DFT results

At the DFT-r2SCAN level, Cu₃GaZr₄ (space group #25) shows a 4d orbital population per Zr atom (occupied states) of 3.1, a DOS-weighted average of E − E_F over occupied Zr 4d states of -1.73 eV, a 3d orbital population per Cu atom (occupied states) of 9.6, a DOS-weighted average of E − E_F over occupied Cu 3d states of -3.55 eV, a 4s orbital population per Ga atom (occupied states) of 1.2 and a DOS-weighted average of E − E_F over occupied Ga 4s states of -6.69 eV.
According to DFT-r2SCAN, MgPd₆Pt (space group #225) has a 4d orbital population per Pd atom (occupied states) of 9.4, a DOS-weighted average of E − E_F over occupied Pd 4d states of -2.64 eV, a 5d orbital population per Pt atom (occupied states) of 8.9 and a DOS-weighted average of E − E_F over occupied Pt 5d states of -3.09 eV.
At the DFT-r2SCAN level, Sc8SbTe3 (space group Pm) shows a 3d orbital population per Sc atom (occupied states) of 2.0, a DOS-weighted average of E − E_F over occupied Sc 3d states of -1.49 eV, a 5s orbital population per Sb atom (occupied states) of 1.5, a DOS-weighted average of E − E_F over occupied Sb 5s states of -10.24 eV, a 5p orbital population per Sb atom (occupied states) of 4.0 and a DOS-weighted average of E − E_F over occupied Sb 5p states of -3.46 eV.
According to DFT-r2SCAN, IrRuTi₂ (space group #123) has a 3d orbital population per Ti atom (occupied states) of 2.8, a DOS-weighted average of E − E_F over occupied Ti 3d states of -3.25 eV, a 4d orbital population per Ru atom (occupied states) of 7.4, a DOS-weighted average of E − E_F over occupied Ru 4d states of -3.42 eV, a 5d orbital population per Ir atom (occupied states) of 8.0 and a DOS-weighted average of E − E_F over occupied Ir 5d states of -4.14 eV.
According to DFT-r2SCAN, V2PtGe (space group P4/mmm) has a 3d orbital population per V atom (occupied states) of 3.9, a DOS-weighted average of E − E_F over occupied V 3d states of -1.85 eV, a 5d orbital population per Pt atom (occupied states) of 8.9, a DOS-weighted average of E − E_F over occupied Pt 5d states of -4.19 eV, a 4s orbital population per Ge atom (occupied states) of 1.4 and a DOS-weighted average of E − E_F over occupied Ge 4s states of -9.83 eV.
At the DFT-r2SCAN level, ScHf3Mn8 (space group Cm) shows a 3d orbital population per Sc atom (occupied states) of 1.9, a DOS-weighted average of E − E_F over occupied Sc 3d states of -1.67 eV, a 5d orbital population per Hf atom (occupied states) of 3.2, a DOS-weighted average of E − E_F over occupied Hf 5d states of -1.87 eV, a 3d orbital population per Mn atom (occupied states) of 5.7 and a DOS-weighted average of E − E_F over occupied Mn 3d states of -2.77 eV.
According to DFT-r2SCAN, full-Heusler GeRu₂Ti has a 4d orbital population per Ru atom (occupied states) of 7.5, a barycentre of the filled part of the Ru 4d band referenced to the valence band edge E_v of -3.38 eV, a 3d orbital population per Ti atom (occupied states) of 2.8, a barycentre of the filled part of the Ti 3d band referenced to the valence band edge E_v of -3.33 eV, a 4s orbital population per Ge atom (occupied states) of 1.3 and a barycentre of the filled part of the Ge 4s band referenced to the valence band edge E_v of -10.63 eV.
According to DFT-r2SCAN, Ag₂Sr₂Zn₁₅ (space group #166) has a 4d orbital population per Ag atom (occupied states) of 9.9, a DOS-weighted average of E − E_F over occupied Ag 4d states of -5.28 eV, a 3d orbital population per Zn atom (occupied states) of 10 and a DOS-weighted average of E − E_F over occupied Zn 3d states of -7.63 eV.
According to DFT-r2SCAN, FeNiSi₂Y (space group #119) has a 3p orbital population per Si atom (occupied states) of 3.1 and a DOS-weighted average of E − E_F over occupied Si 3p states of -3.51 eV.
At the DFT-r2SCAN level, ordered Sr₀.₅Ca₀.₅MoO₄ (space group #119) shows a 4d orbital population per Mo atom (occupied states) of 3.4, a barycentre of the filled part of the Mo 4d band referenced to the valence band edge E_v of -3.28 eV, a 2p orbital population per O atom (occupied states) of 4.9 and a barycentre of the filled part of the O 2p band referenced to the valence band edge E_v of -1.53 eV.
According to r2SCAN+rVV10, Ag₂Br₆Cs₂Sr (space group #12) has a 5p orbital population per Cs atom (occupied states) of 6.0, a barycentre of the filled part of the Cs 5p band referenced to the valence band edge E_v of -7.26 eV, a 4d orbital population per Ag atom (occupied states) of 9.9, a barycentre of the filled part of the Ag 4d band referenced to the valence band edge E_v of -2.35 eV, a 4p orbital population per Br atom (occupied states) of 5.7 and a barycentre of the filled part of the Br 4p band referenced to the valence band edge E_v of -1.75 eV.
At the r2SCAN+U+rVV10 level, TlMoH2Br8 (space group P-1) shows a 6s orbital population per Tl atom (occupied states) of 1.6, a barycentre of the filled part of the Tl 6s band referenced to the valence band edge E_v of -4.72 eV, a 6p orbital population per Tl atom (occupied states) of 1.1, a 4d orbital population per Mo atom (occupied states) of 4.6, a barycentre of the filled part of the Mo 4d band referenced to the valence band edge E_v of -3.61 eV and a 1s orbital population per H atom (occupied states) of 0.6.